Simulation summary

r2SCAN+rVV10 predicts that PbTiS3 (Pm-3m) (at 1.5 GPa) has an electronic density of states near the Fermi level (within about 0.2 eV) of 0.221 states/eV per atom. PBE+D3 gives monoclinic AgCuS2 (No. 14) ((001) biaxial strain, ε = -2.4%) an electronic density of states near the Fermi level (within about 0.2 eV) of 0.397 states/eV per atom. PBEsol gives tetragonal Ga5In2N7 (No. 119) ((001) biaxial strain, ε = +0.8%) a total energy per atom referenced to zero strain of 0.996 meV per atom and an average in-plane stress (tensile positive) of 1.674 GPa. LDA gives tetragonal ordered Mg0.5Zn0.5O (No. 115) (shear strain of +1.8% between the [100] and [001] directions) a total energy per atom referenced to zero strain of 0.848 meV per atom and a shear stress of 1.321 GPa.